optB88-vdW//rev-vdW-DF2 predicts that H2O2 adsorbed on Mo(110) precovered with 8.9 Cl per nm² (1.12 nm² cell) (remark: the same calculation in rev-vdW-DF2 missed its lab check on clean surfaces; an adsorbed state may be short-lived; only a state on top of the layer, and a chemisorbed one may have been missed) has an energy of adsorption (negative = exothermic) of -0.26 eV.
r2SCAN+rVV10//rev-vdW-DF2 predicts that atomic Cl on the (110) facet of NiAl terminated by both Al and Ni, precovered with 5.3 C2H5 per square nanometre (0.94 nm² cell) (remark: the same calculation in rev-vdW-DF2 missed its lab check on clean surfaces; the layer rearranges into a lower form than its reference) has an energy of adsorption (negative = exothermic) of -3.51 eV and a shift in adsorption energy vs. the clean surface (positive if weaker) of -0.06 eV.
RPBE//rev-vdW-DF2 predicts that Ru(acac)3 adsorbed on Ru(0001) precovered with 5.0 CH3 per nm² (1.59 nm² cell, acac: acetylacetonate) (remark: the same calculation in rev-vdW-DF2 missed its lab check on clean surfaces) has an energy of adsorption (negative = exothermic) of 3.17 eV and a shift in adsorption energy vs. the clean surface (positive if weaker) of 2.12 eV.
ωB97M-V//r2SCAN+rVV10 predicts that ZnEt2 adsorbed on GaN(10-10), with one OH on each top Ga and one H on each top N (coverage 1.01 per nm², intact) (remark: not checked against measurements) has an adsorption energy, defined as E(adsorbate/surface) − E(surface) − E(free adsorbate) of -1.02 eV.
optB88-vdW//rev-vdW-DF2 predicts that Zn atom adsorbed on Rh(111) at a Zn precoverage of 15.9 nm⁻² (1.57 nm² cell) (remark: the same calculation in rev-vdW-DF2 missed its lab check on clean surfaces) has an energy of adsorption (negative = exothermic) of -0.42 eV.
HSE06-D3//r2SCAN+rVV10 gives Zr(NMe2)4 adsorbed on bare GaAs(110) (coverage 0.74 per nm², intact) (remark: the same calculation in r2SCAN+rVV10 missed its lab check) an adsorption energy, defined as E(adsorbate/surface) − E(surface) − E(free adsorbate) of -2.41 eV.
ωB97M-V//r2SCAN+rVV10 gives EtOH adsorbed on bare tetragonal SrTiO3(001), TiO2-ended (coverage 0.83 per nm², intact) (remark: the real surface's reconstruction is left out) an adsorption energy, defined as E(adsorbate/surface) − E(surface) − E(free adsorbate) of -1.27 eV.
RPBE//rev-vdW-DF2 gives H2 on the Si-terminated (111) surface of NiSi2 precovered with 13.0 Ni/nm² (1.15 nm² cell) (remark: the same calculation in rev-vdW-DF2 missed its lab check on clean surfaces) an energy of adsorption (negative = exothermic) of -0.30 eV.
rev-vdW-DF2 gives Co(tmeda)Cl2 adsorbed on Si-terminated CoSi2(111) precovered with 2.7 N(CH3)2 per nm² (1.49 nm² cell, tmeda: tetramethylethylenediamine) (remark: this method missed its lab check on clean surfaces; a bond is so stretched that an adsorbate may be little more than its pieces; includes a transfer of charge that depends on the cell, and is probably overstated) an energy of adsorption (negative = exothermic) of -1.75 eV.
optB88-vdW//rev-vdW-DF2 gives WCl6_ad on the Si termination of tetragonal WSi2(112) already bearing Cl adatoms at an areal density of 6.4 nm⁻² (1.24 nm² cell) (remark: the same calculation in rev-vdW-DF2 missed its lab check on clean surfaces; the surface itself rearranges; it may split as it lands; a ligand has nearly left the adsorbed molecule; the layer has a lower arrangement that the search missed; may include a further rebuilding of the surface) an energy of adsorption (negative = exothermic) of -0.90 eV.
RPBE-D3//r2SCAN+rVV10 predicts that GeH4 adsorbed on a free monolayer of h-BN (coverage 0.74 per nm², intact) (remark: not checked against measurements) has an adsorption energy, defined as E(adsorbate/surface) − E(surface) − E(free adsorbate) of -0.20 eV.
RPBE//rev-vdW-DF2 gives SiH3Cl on the Si-terminated (10-12) surface of TaSi2 precovered with 6.5 I/nm² (1.53 nm² cell) (remark: the same calculation in rev-vdW-DF2 missed its lab check on clean surfaces; the surface itself rearranges; an adsorbed state may be short-lived) an energy of adsorption (negative = exothermic) of 0.11 eV.
optB88-vdW//rev-vdW-DF2 gives the HfF4 adsorbate on the Hf/N-terminated HfN(100) facet (remark: the same calculation in rev-vdW-DF2 missed its lab check) an energy of adsorption (negative = exothermic) of -3.47 eV and a formation energy w.r.t. Hf(s) + HF(g) + H2(g) of -10.19 eV.
rev-vdW-DF2//r2SCAN+rVV10 gives NO adsorbed on aminated monoclinic HfO2(001), with 3.8 bridging NH2 and 3.8 bridging OH per nm² (coverage 0.95 per nm², intact) (remark: not checked against measurements; the surface is metastable, as it has a lower form) an adsorption energy, defined as E(adsorbate/surface) − E(surface) − E(free adsorbate) of -0.39 eV.
rev-vdW-DF2 gives N2H4 adsorbed on Ir(111) precovered with 1.9 hfac per nm² (1.61 nm² cell, hfac: hexafluoroacetylacetonate) (remark: this method missed its lab check on clean surfaces) an energy of adsorption (negative = exothermic) of -2.35 eV.
ωB97M-V//r2SCAN+rVV10 predicts that BCl3 adsorbed on fluorinated wurtzite ZnO(0001), with 5.6 bridging F per nm² (coverage 0.92 per nm², intact) (remark: not checked against measurements; the slab has an unscreened polarization field; a bond of the surface opens) has an adsorption energy, defined as E(adsorbate/surface) − E(surface) − E(free adsorbate) of -2.25 eV.
rev-vdW-DF2//r2SCAN+rVV10 predicts that OH on alpha-cristobalite SiO2(101) bearing 4.9 surface Cl per nm² (coverage 0.61 per nm², intact) (remark: not checked against measurements; at best metastable, as a reacted form is lower in r2SCAN+rVV10) has an adsorption energy, defined as E(adsorbate/surface) − E(surface) − E(free adsorbate) of -0.66 eV.
ωB97M-V//r2SCAN+rVV10 gives Ta(NMe2)5 adsorbed on Ge(100)-(2×1), with one H on each dimer atom (coverage 0.78 per nm², intact) (remark: not checked against measurements; at best metastable, as a reacted form is lower in r2SCAN+rVV10) an adsorption energy, defined as E(adsorbate/surface) − E(surface) − E(free adsorbate) of -1.00 eV.
HSE06-D3//r2SCAN+rVV10 predicts that InMe3 adsorbed on bare monoclinic WO3(001) (coverage 0.92 per nm², intact) (remark: not checked against measurements; partly dissociated, with a bond stretched by over 18%; at best metastable, as a reacted form is lower in r2SCAN+rVV10) has an adsorption energy, defined as E(adsorbate/surface) − E(surface) − E(free adsorbate) of -0.79 eV.
RPBE//rev-vdW-DF2 gives Mo(C6H6)2 adsorbed on Si-terminated tetragonal MoSi2(112) precovered with 4.8 CH3 per nm² (1.65 nm² cell) (remark: the same calculation in rev-vdW-DF2 missed its lab check on clean surfaces) an energy of adsorption (negative = exothermic) of 0.15 eV and a shift in adsorption energy vs. the clean surface (positive if weaker) of -0.03 eV.
r2SCAN+rVV10//rev-vdW-DF2 predicts that AlF2I/Ni2Al3(10-11) (Al-terminated) (remark: the same calculation in rev-vdW-DF2 missed its lab check) has an energy of adsorption (negative = exothermic) of -2.89 eV and a formation energy relative to Al(s), HF(g), HI(g) and H2(g) of -6.36 eV.
optB88-vdW//rev-vdW-DF2 predicts that Al(CH3)Cl2 adsorbed on Al/Cu-terminated η2-CuAl(001) (axes b < c < a) (remark: the same calculation in rev-vdW-DF2 missed its lab check) has an energy of adsorption (negative = exothermic) of -2.12 eV and a formation energy relative to Al(s), CH4(g), HCl(g) and H2(g) of -3.91 eV.
r2SCAN+rVV10 predicts that EtOH adsorbed on Si(111), with one F on each top Si atom (coverage 0.87 per nm², intact) (remark: not checked against measurements; an idealized termination) has an adsorption energy, defined as E(adsorbate/surface) − E(surface) − E(free adsorbate) of -0.42 eV.
optB88-vdW//rev-vdW-DF2 gives HCl* on CsCl-structured RuSi(110), Ru/Si-terminated, precovered with 6.2 P nm⁻² (0.97 nm² cell) (remark: the same calculation in rev-vdW-DF2 missed its lab check on clean surfaces) an energy of adsorption (negative = exothermic) of -0.31 eV.
ωB97M-V//r2SCAN+rVV10 predicts that SiHCl3 on the bare (110) surface of rutile TiO2 (coverage 0.87 per nm², intact) (remark: not checked against measurements; depends on the slab's thickness; at best metastable, as a reacted form is lower in r2SCAN+rVV10) has an adsorption energy, defined as E(adsorbate/surface) − E(surface) − E(free adsorbate) of -0.89 eV.
optB88-vdW//rev-vdW-DF2 predicts that CH3NCH2 on the Si-terminated (110) surface of Mo3Si precovered with 11.8 O/nm² (1.35 nm² cell) (remark: the same calculation in rev-vdW-DF2 missed its lab check on clean surfaces; the surface itself rearranges; the layer rearranges into a higher form than its reference, and a lower one may exist; the layer has a lower arrangement that the search missed) has an energy of adsorption (negative = exothermic) of -2.48 eV.
RPBE//rev-vdW-DF2 predicts that Ru(dmbd)(CO)3 adsorbed on Al/Ru-terminated RuAl(110) (dmbd: 2,3-dimethylbutadiene) (remark: the same calculation in rev-vdW-DF2 missed its lab check; some starts fell apart, so it may be short-lived) has an energy of adsorption (negative = exothermic) of -0.41 eV and a formation energy relative to Ru(s), CH4(g), H2O(g) and H2(g) of 11.78 eV.
rev-vdW-DF2//r2SCAN+rVV10 predicts that Mo(CO)6 adsorbed at the bare (10-10) facet of AlN (coverage 1.08 per nm², intact) (remark: not checked against measurements; a bond of the surface opens) has an adsorption energy, defined as E(adsorbate/surface) − E(surface) − E(free adsorbate) of -3.44 eV.
optB88-vdW//rev-vdW-DF2 predicts that atomic Cl adsorbed on Co/Si-terminated CoSi(100) precovered with 4.3 PF3 per nm² (1.17 nm² cell) (remark: the same calculation in rev-vdW-DF2 missed its lab check on clean surfaces) has an energy of adsorption (negative = exothermic) of -3.41 eV and a shift in adsorption energy vs. the clean surface (positive if weaker) of 0.00 eV.
rev-vdW-DF2 predicts that CH3 adsorbed on Al-terminated γ-TiAl(110) precovered with 15.3 Al per nm² (1.37 nm² cell) (remark: this method missed its lab check on clean surfaces) has an energy of adsorption (negative = exothermic) of -2.65 eV and a shift in adsorption energy vs. the clean surface (positive if weaker) of -0.78 eV.
r2SCAN+rVV10 predicts that SiMe3(NHSiMe3) adsorbed on fluorinated bixbyite In2O3(111), with 3.4 bridging F per nm² (coverage 0.56 per nm², intact) (remark: not checked against measurements) has an adsorption energy, defined as E(adsorbate/surface) − E(surface) − E(free adsorbate) of -1.17 eV.
rev-vdW-DF2//r2SCAN+rVV10 gives AlEt3 adsorbed on bare β-Si3N4(0001) (coverage 0.67 per nm², intact) (remark: not checked against measurements; counts from the monomer, though the vapour can be largely dimers; the surface is metastable, as it has a lower form; at best metastable, as a reacted form is lower in r2SCAN+rVV10) an adsorption energy, defined as E(adsorbate/surface) − E(surface) − E(free adsorbate) of -3.87 eV.